Simulation summary

Mo(CO)5 adsorbate on a Mo/Si-terminated (110) slab of tetragonal MoSi2; optB88-vdW//rev-vdW-DF2 (remark: the same calculation in rev-vdW-DF2 missed its lab check; a pose with a barely broken bond is lower; some starts fell apart, so it may be short-lived); energy of formation from Mo(s), CH4(g), H2O(g) and H2(g): 6.57 eV